First-principles data

We ran optB88-vdW on C₃NbTa₅ [Cm] ((100) plane strained biaxially by -2%) and found that its density of states within about 0.2 eV of the Fermi level is 0.250 states/eV per atom. When tetragonal BaO₂ is calculated with PBE0@PBE, the computed smallest direct gap is 4.746 eV. When EuPb3 [P4/mmm] is calculated with GGA-PBEsol (remark: doubtful), the density of states within about 0.4 eV of the Fermi level is 0.991 states/eV per atom. We ran PET-MAD-S 1.6 (machine-learned potential) on Cd₃SeTe₂ [P3m1] (uniaxial [0001] strain of -3.6%, laterally clamped) and found that its lowest optical phonon at the zone centre (negative if imaginary) is 16.05 cm⁻¹.